Q: What does GW (G0W0@r²SCAN) give for As2 Si1 Sr1 [No. 122]?
A: The theoretical E<sub>gap</sub> is 1.44 eV.

Task: estimate the HISS result for the (11-20) surface of Ac2S2Te [P-3m1] (9.7 Å film).
Answer: theoretical E<sub>gap</sub> 2.99 eV

Q: What does HSEsol give for a (100) film of In2 Te1 (about 9 Å thick, with Tl for the outermost In)?
A: The theoretical E<sub>gap</sub> is 0.00 eV.

Q: What does HSE12s give for an In1 Sb1 Se2(10-10) slab [No. 166] (9.6 Å film)?
A: The theoretical E<sub>gap</sub> is 0.41 eV.

Task: estimate the r2SCAN meta-GGA result for a Cd1 Hg2 S3(0 1 0) slab [No. 9] (6.2 Å film).
Answer: theoretical E<sub>gap</sub> 1.40 eV

Q: What does r2SCAN meta-GGA give for a Ga1 Mg1 Ru1(1 0 0) slab [No. 38] (10.5 Å film)?
A: The theoretical E<sub>gap</sub> is 0.00 eV.

Task: estimate the r²SCAN+D3(BJ)-ATM result for KLiO [Cmce].
Answer: theoretical E<sub>gap</sub> 3.41 eV

As measured, bulk Cu0.8Ni0.2 (alloy) has a band gap of 0 eV (metallic, no gap).
Q: What does HISS give for the (101) surface of NiCu4 [I4/mmm] (7.4 Å film)?
A: The theoretical E<sub>gap</sub> is 0.00 eV.

Q: What does HSE06 hybrid DFT give for an Ag1 Y4 Zn1(1 1 0) slab [No. 123] (10.0 Å film)?
A: The theoretical E<sub>gap</sub> is 0.00 eV.

As measured, PbO (Pbcm) has a band gap of 2.8 eV (massicot (β), approximate value).
Q: What does GW (G0W0@PBEsol) give for beta-PbO [Pbcm]?
A: The theoretical E<sub>gap</sub> is 2.60 eV.

Task: estimate the HSE06 hybrid DFT result for a Li1 Na1 Nb2 Se4(10-10) slab [No. 164] (9.1 Å film).
Answer: theoretical E<sub>gap</sub> 0.00 eV

Q: What does HSE06 hybrid DFT give for a (100) film of Ca1 Ir2 Sc1 Ta1 (about 9 Å thick, with Cu for the outermost Ir)?
A: The theoretical E<sub>gap</sub> is 0.00 eV.